Crystal; Case; Method; Remark; Result
amorphous InGaZnO4 with a surface OH density of 6.9 nm⁻²; band of the O-H stretch of OH bonded to Ga (one mode per cell) at the reacting site before the step O-H* + Si(OEt)4 → O-Si(OEt)3* + EtOH, 1.2 nm² surface cell; r2SCAN+rVV10; "not checked against measurements; one small patch, and a learned potential made the glass"; infrared intensity (per cell, field normal to the surface) 8.6 km/mol
otherwise H-covered Si(110); band of the Si-H stretch of SiH bonded to Ge and two Si (one mode per cell) at the reacting site after the step Br* + H* → HBr(g) (at two bonded surface atoms (Ge-Br and Ge-H)), 1.3 nm² cell; r2SCAN+rVV10; "not checked against measurements; the product may have lower forms"; infrared intensity (per cell, field normal to the surface) 5.1 km/mol
OH-terminated α-cristobalite SiO2(101) with 4.9 single Si-OH groups per nm²; "band of the Si-O stretch of OH bonded to Hf and Si (mixed with the motion of the slab's own bonds; bend of OH bonded to Si; 2 modes per cell) at the reacting site after the step O-HfCl3* + N2H4 → O-HfCl2(NHNH2)* + HCl (earlier: HfCl4 binds at O-H and loses Cl as HCl), 1.6 nm² surface cell"; rev-vdW-DF2; "not checked against measurements; the product may have lower forms; less sure, as it couples to atoms that were held"; infrared intensity (per cell, field normal to the surface) 55 km/mol
hydroxylated monoclinic HfO2(-111) with terminal and bridging OH densities of 2.3 and 2.3 nm⁻² respectively; band of the O-H stretch of OH bonded to two Hf (one mode per cell) at the reacting site after the step O-H* + RuCp2 → O-Ru(C5H5)* + CpH, 1.3 nm² surface cell; rev-vdW-DF2; "not checked against measurements; the product may have lower forms"; infrared intensity (per cell, field normal to the surface) 2.4 km/mol
β-Si3N4(0001) with 6.0 NH2/nm² and 6.0 NH/nm²; band of the scissor of NH2 bonded to Hf and Si (2 modes per cell) at the reacting site after the step N-H* + N-HfCl3* → (N)2HfCl2* + HCl (earlier: HfCl4 binds at N-H and loses Cl as HCl), 1.5 nm² surface cell; PBEsol; "not checked against measurements; another conformer than in r2SCAN+rVV10; the product may have lower forms; rough, from few k-points"; infrared intensity (per cell, summed over both in-plane directions) 22 km/mol
bare Ir(111); "band of the wag of CH2 bonded to C and Ir (mixed with the rock of CH3 bonded to C; one mode per cell) at the reacting site after the step ZnEt2 → ZnEt* + Et*, 1.0 nm² cell"; rev-vdW-DF2; "not checked against measurements; the product may have lower forms"; infrared intensity (per cell, field normal to the surface) 8.2 km/mol